DFT results

t-Hf0.5Zr0.5O2 (112) slab in vacuum (P42/nmc, 4 cation layers), hkl relative to a 3.6 Å × 3.6 Å × 5.2 Å cell, alternating Hf and Zr cation planes, unpassivated
functional: r2SCAN on r2SCAN+rVV10 geometries
remark: not checked against measurements; the film left that phase as it relaxed, and what it became depends on the search
slab energy in excess of the bulk crystal divided by the total area of both surfaces: 1.460 J/m²
energy measured from that of the bulk P21/c monoclinic structure: 949.3 meV per cation
magnitude of the vacuum-level step across the film: 0.00 eV

an O vacancy in amorphous In-Ga-Zn oxide (In:Ga:Zn = 1:3:6), 154-atom sample no. 5
functional: HISS + transition-state theory with r2SCAN prefactors
remark: a learned potential made the glass; not checked against measurements
E_a(D) of the defect (q = +2, 100–400 °C): 1.81 eV
lg(D_0 / cm² s⁻¹), charge state +2, Arrhenius fit over 100–400 °C: -0.7

gaseous CH3CH2SS
functional: ωB97M-V//ωB97X-D3(BJ)
remark: not checked against measurements
adiabatic electron affinity (EA_a): 1.73 eV

an O vacancy near the interface of amorphous HfO2 on amorphous Al2O3, 5.2 Å into the amorphous HfO2 from interface 2, at a site bonded to 4 Hf
functional: HISS
remark: one site in one model; a lower structure may be missing; the same calculation in HSE06 missed its lab check
defect effective U parameter centered on charge state +1: -0.19 eV

clean (100) surface of tungsten, one impact of a neutral 15 eV He atom, incident along the normal, on a line that passes 0.35 Å from W 1.5 Å below the top and 1.87 Å from W 3.1 Å below the top, slab at 0 K
functional: r2SCAN molecular dynamics
remark: one trajectory, not a mean
kinetic energy of the atoms remaining in or on the target in the last MD frame (99 fs): 0.60 eV
rise in the system's potential energy when the run ends at 99 fs: 0.81 eV
time-integrated power lost through damping to the surrounding solid at the end of the 99 fs trajectory: 0.09 eV

free-standing (111) slab of monoclinic (P21/c) ZrO2 with 5 cation layers, surface cell: 1 × 2, adsorbates: none
functional: r2SCAN+rVV10
remark: this method missed its lab check
percent change in the distance between cation planes 1 and 2 with respect to the bulk (counting inward from each surface and averaging the two): -0.2 %
percent change in the distance between cation planes 2 and 3 with respect to the bulk (counting inward from each surface and averaging the two): 0.3 %

isolated neutral Ar–Cr diatomic system, collision: head-on, energy: CM frame, electronic state: lowest found
functional: scalar-relativistic MP2
remark: not checked against measurements
minimum internuclear distance at a collision energy of 1 eV: 2.158 angstrom
minimum internuclear distance at a collision energy of 3 eV: 1.859 angstrom
minimum internuclear distance at a collision energy of 30 eV: 1.236 angstrom
minimum internuclear distance at a collision energy of 100 eV: 0.927 angstrom
minimum internuclear distance at a collision energy of 300 eV: 0.705 angstrom
minimum internuclear distance at a collision energy of 1000 eV: 0.4778 angstrom

a-In-Zn-O (cation ratio In:Zn = 1:5), O atom (bonded to 1 In and 3 Zn; 2.52 Å from the defect) at an O vacancy (charge 0; the missing O was bonded to 1 In and 3 Zn; nearest metals Zn at 1.7 Å, Zn at 1.8 Å, Zn at 2.1 Å, In at 2.2 Å and Zn at 2.9 Å)
functional: r²SCAN
remark: such values missed their lab check; a learned potential made the glass; it may ionize in a larger cell
¹⁷O quadrupolar coupling constant C_Q: 2.54 MHz
EFG asymmetry parameter η: 0.71

isolated neutral Sc–Zn diatomic system, spin treatment: unrestricted, state: lowest found
functional: scalar-relativistic r2SCAN
difference between the numbers of majority- and minority-spin electrons at 1.8 Å: 3
difference between the numbers of majority- and minority-spin electrons at 2 Å: 3
difference between the numbers of majority- and minority-spin electrons at 2.2 Å: 3
difference between the numbers of majority- and minority-spin electrons at 2.4 Å: 3
difference between the numbers of majority- and minority-spin electrons at 2.6 Å: 3

CoSi2 (space group Fm-3m), free-standing 0.61 nm thick (111) film, 6 atomic layers, both faces Si-terminated and cut 0.77 Å above the next Co layer, with 8.2 N atoms/nm² adsorbed in an ordered layer on the top face
functional: RPBE on rescaled r2SCAN geometries
remark: this method missed its lab check on elements' work functions
work function Φ averaged over both faces: 5.33 eV

monoclinic hafnia, Ti substitutional on Hf next to an O vacancy, charge 0, spin 1, on the O site with 3 Hf at a mean 2.08 Å, about C1 symmetry, nucleus: O with 4 Hf at 2.12 to 2.32 Å, 4.33 Å from the atom with the most spin
functional: HSE
¹⁷O principal hyperfine coupling constant (smallest in magnitude): -3.55 MHz
¹⁷O principal hyperfine coupling constant (middle by magnitude): -3.66 MHz
¹⁷O HFC principal value A_ii (greatest in magnitude): -9.28 MHz
core-polarization contribution to the ¹⁷O isotropic hyperfine coupling constant: 1.11 MHz

Si(nPr)Cl3 adsorbed on bare monoclinic WO3(001), coverage 0.92 per nm², reacted: split into SiC3H7Cl2 (on O and W) and Cl (on W), 1 Si-Cl bond opened
functional: r2SCAN+rVV10
remark: not checked against measurements; other products may be lower
adsorption energy of the reacted state relative to the gas-phase molecule (negative if exothermic): -1.31 eV

Ti-doped polar orthorhombic ZrO2 (Pca2₁) with Ti on 6.25% of cation sites, (111) film, +1% epitaxial strain, one Zr30Ti2O64 SQS supercell
functional: r2SCAN+rVV10
volume per cation site: 34.01 Å³
mean polar shift of the anions from ideal fluorite positions: 0.261 angstrom
mean in-plane stress (tensile positive): 2.6 GPa

wurtzite AlN with Gd on 8.33% of the cation sites, (0001) film at +3% biaxial strain, one quasi-random Al44Gd4N48 cell, uniform polarization reversal through the layered hexagonal structure
functional: GGA-PBEsol
remark: the same calculation in r2SCAN+rVV10 missed its lab check; real films switch at far lower fields
intrinsic coercive field from max. dE/dP along the path, forward switching: 20.2 MV/cm
homogeneous-switching coercive field from the path's steepest slope, backward: 20.0 MV/cm

hafnium tetrachloride (space group P2/c, No. 13)
functional: rev-vdW-DF2
remark: not checked against measurements; has imaginary modes
ΔH_f(298 K) from Hf(s) and Cl2(g, 1 bar), harmonic approximation: -1.974 eV per atom

gaseous AsHF2⁺, doublet, cation of: difluoroarsine
functional: ωB97X-D3(BJ)
As–H interatomic distance: 1.538 angstrom
As–F distance (center to ligand): 1.662 angstrom
angle between two As–F bonds: 104 degrees
bond angle ∠(F–As–H): 107 degrees

α-quartz SiO2 (space group P3221), C on O's site next to Ge on Si's site, charge -1, spin 1/2, about C1 symmetry, nucleus: O with 2 Si at 1.60 to 1.65 Å, 2.81 Å from the atom with the most spin
functional: HSE
N_p↑ − N_p↓ in the atom's PAW sphere: 0.022 electrons

substitutional Ru on the Ta site in amorphous Ta50C25N25, averaged over sites
functional: PBEsol on r2SCAN geometries
remark: not checked against measurements; a learned potential made the glass
energy of substitution with Ru and Ta chemical potentials taken from the bulk elements: 1.33 eV

gaseous POBr, name: bromooxophosphorus
functional: ωB97M-V//ωB97X-D3(BJ)
energy change on structural relaxation of the cation after vertical ionization: -0.14 eV
anion energy change on optimisation from the neutral molecule's geometry: -0.31 eV

HfO2:Mg (Pca2₁, 9.38% cation-site substitution, 4.69% of O sites vacant for charge balance), cell and ions relaxed to zero stress, single Hf29Mg3O61 SQS cell
functional: HSE
mean static k value at fixed strain: 21.7
ε_11^S (static, a = long axis): 18.3
κ along b (static, fixed strain): 22.1
static dielectric tensor component ε_33 at fixed strain, with 3 along the polar axis c: 24.8

Hf0.5Zr0.5O2:Mg (Pca2₁, 3.12% cation-site substitution, 1.56% of O sites vacant for charge balance), +3% biaxially strained (111) film, disorder represented by a single Zr16Hf15MgO63 SQS, concerted polarization flip via Pbcm as the oxygens pass between cations from one side of their plane to the other
functional: r2SCAN+rVV10
remark: this method missed its lab check; real films switch at far lower fields
intrinsic coercive field from max. dE/dP along the path, forward switching: 17.1 MV/cm
homogeneous-switching coercive field from the path's steepest slope, backward: 16.4 MV/cm

gas-phase ion-pair dissociation e⁻ + MnH(CO)2 → Mn(CO)2⁺ + H⁻ + e⁻
functional: r2SCAN-D4//ωB97X-D3(BJ)
remark: not checked against measurements; a ground state's spin is unsure
0 K thermochemical limit for the reaction: 8.48 eV

adsorbate-free Si(001)-(2×1) strained biaxially by +3.0% in the surface plane, reaction 2 P (top layer) → P2(g) + a dimer vacancy (desorption of a group V dimer) at the two atoms of one dimer (bare P and bare P), periodic surface cell, 2.51 nm²
functional: HSE06-D3(BJ)//r2SCAN+rVV10
remark: not checked against measurements
reaction energy to the separated products: 5.28 eV

gas-phase dissociation AuMe(NH3) → Au(NH3) + CH3
functional: PBE0-D3(BJ)//ωB97X-D3(BJ)
remark: not checked against measurements
ΔE_diss(0 K): 3.29 eV

one Ru adatom on free-standing graphene with an isolated C vacancy at a biaxial tensile strain of 4%
functional: RPBE on r2SCAN+rVV10 geometries
remark: the same calculation in r2SCAN+rVV10 missed its lab check
E_sheet + E_free atom − E_sheet+atom at the most stable site: 8.89 eV
transition-state energy relative to the isolated atom, for passage through the sheet: -6.39 eV
most favourable site energy, adatom on the perfect sheet taken as zero: -7.46 eV
energy relative to an adatom on the pristine sheet at the transition state for passing through: -4.96 eV

Pt(111)/w-Al0.67Sc0.33N(0001)/Pt(111) capacitor in short circuit, 8 cation planes thick, ordered alloy with zigzag chains of the rarer cation, fcc Pt strained to fit the film, abrupt single-domain model, with 1/3 N removed for each outermost cation at its top interface, polarized toward the top interface
functional: PBEsol on r2SCAN+rVV10 geometries
remark: not checked against measurements; includes any change in the interface's reconstruction
energy change from the stoichiometric interface (relative to N2 at 0 K, uncorrected): 1.93 eV per N removed

reaction [Ga(H2O)6]³⁺ + CH4N2S ⇌ [Ga(CH4N2S)(H2O)5]³⁺ + H2O in aqueous solution, ligand, in any protonation state: thiourea
functional: LC-ωPBE-D3(BJ)/SMD//B3LYP-D4 with no outer waters
remark: the same calculation in ωB97M-V/SMD missed its lab check; the method's mean absolute error on like measurements is 8.8 log units
log10 K_assoc at T = 25 °C: 0.4

rutile cell of 8 TiO2 formula units in which silicon replaces 1 of the titanium atoms, single-domain (101) layer strained to match MoO2 in plane, P1 symmetry, axes labeled as in ideal rutile, cell shape and volume fixed, T = 0 K
functional: r2SCAN+rVV10 with PBEsol's Born charges and ε∞
remark: this method missed its lab check; the cell is polar, so this may be a frozen ferroelectric's response; undoped rutile TiO2 comes out much too soft
lowest principal static dielectric constant: 54.6
principal static dielectric constant ε_2 (ε_1 ≤ ε_2 ≤ ε_3): 89.7
largest principal static dielectric constant: 115

underdense amorphous InGaZnO4 of density 5.24 g/cm³, Zn atom (bonded to 4 O; 3.20 Å from the defect) at an O vacancy (charge +2; the missing O was bonded to 1 In, 1 Ga and 1 Zn; nearest metals In at 2.2 Å, Zn at 2.7 Å, Ga at 2.8 Å, Zn at 3.0 Å and Zn at 3.2 Å)
functional: LAK on r2SCAN geometries
remark: such values missed their lab check; a learned potential made the glass
⁶⁷Zn NQCC (C_Q): 21.5 MHz

an extra Rh atom in hydrogenated amorphous silicon carbide (SiC:H) with 42% H, charge +3, Fermi level at mid-gap, mean over cells' lowest sites
functional: PBEsol on r2SCAN geometries
remark: not checked against measurements; the glass is a bond-switching model; charge or spin leaves the guest in some cells
formation energy with μ_Rh = E(bulk Rh): 5.28 eV
solution energy relative to a free Rh atom: -1.39 eV

Ru atom inserted into amorphous Y2Si2O7, charge state +4, E_F at midgap, averaged over the lowest-energy site of each cell
functional: r²SCAN
remark: not checked against measurements; a learned potential made the glass
formation energy with μ_Ru = E(bulk Ru): 5.97 eV
solution energy relative to a free Ru atom: -0.31 eV

amorphous Ga-Zn oxide (Ga:Zn = 1:2), Ga atom (bonded to 4 O; 3.76 Å from the defect) at an O vacancy holding one H (charge -1; as H on metal; the missing O was bonded to 2 Ga and 1 Zn; nearest metals Ga at 1.6 Å, Ga at 1.7 Å, Zn at 2.1 Å, Zn at 2.6 Å and Zn at 3.5 Å)
functional: LAK on r2SCAN geometries
remark: such values missed their lab check; a learned potential made the glass; metals trap two of the electrons, and in HSE06 such forms are almost never as stable as charge +1; the sign means little, as η is near 1
⁷¹Ga NMR quadrupolar coupling parameter C_Q: 16.6 MHz